With MEAM (force field), we obtain for B20 PtAl (space group P213) (+1% uniaxial strain along [110]) a volume of 14.5 A^3/atom.